amorphous SiO2 surface with a coverage of 4.1 OH/nm², etch step (*O)SiF3 + SF4(g) → *OSF3 + SiF4(g) (SF4 breaking the last Si-O back bond; once the site has reacted with 2 HF), at the Si that starts bonded to F at 1.56, F at 1.57, F at 1.57 and O at 1.60 Å, whose 1.60 Å bond breaks, 1.45 nm² cell by r²SCAN+rVV10 (remark: one patch of a glass that a learned potential made; one site of one small amorphous model; the surface is metastable, as it has a lower form) → change in outward dipole moment per cell after the reaction step and removal of any gaseous product, relative to the surface before the step -0.03 e Å
a-Si3N4 with 4.3 NH2/nm² and 4.3 NH/nm², etch step (*N)2SiF2 + HF(g) → (*N)SiF3 + *NH (HF breaking the Si-N back bond, with a neighbouring group of the surface as the proton's relay; once the site has reacted with 1 HF; the site also has a dative bond to *NH), at the Si that starts bonded to F at 1.64, F at 1.68, N at 1.86, N at 1.96 and N at 1.97 Å, whose 1.86 Å bond breaks, 1.16 nm² cell by r²SCAN+rVV10 (remark: its edge-sharing tetrahedra may be unusually reactive; one patch of a glass that a learned potential made; one site of one small amorphous model; other bonds change too; the surface is metastable, as it has a lower form) → Δμ⊥ per cell (initial surface → adsorbed products, outward positive) 0.25 e Å
Si(100)-(2×1), with one F on each dimer atom, etch step (*Si)2(*SiF)SnF + HF(g) → (*Si)2SnF2 + *SiHF (HF breaking the Sn-Si dimer bond; Sn in place of the reacting Si atom), 1.18 nm² cell by r²SCAN+rVV10 → μ⊥(TS) − μ⊥(initial surface) per cell, positive toward the vacuum 0.13 e Å, Hirshfeld atomic charge q(Sn) of the reacting atom at the TS 0.41 e, Hirshfeld atomic charge q(Si) of the reacting atom at the TS 0.14 e, Hirshfeld atomic charge q(F) of the reacting atom at the TS -0.12 e, Hirshfeld atomic charge q(H) of the reacting atom at the TS 0.07 e, Δμ⊥ per cell (initial surface → adsorbed products, outward positive) 0.01 e Å
Ge(100)-(2×1), with one H on each dimer atom, etch step (*Ge)2(*GeH)GeF + HCl(g) → (*Ge)(*GeH)GeClF + *GeH (HCl breaking the Ge-Ge back bond), 1.28 nm² cell by r²SCAN+rVV10 → μ⊥(TS) − μ⊥(initial surface) per cell, positive toward the vacuum -0.21 e Å, Hirshfeld atomic charge q(Cl) of the reacting atom at the TS -0.24 e, Hirshfeld atomic charge q(H) of the reacting atom at the TS -0.04 e, Δμ⊥ per cell (initial surface → adsorbed products, outward positive) -0.14 e Å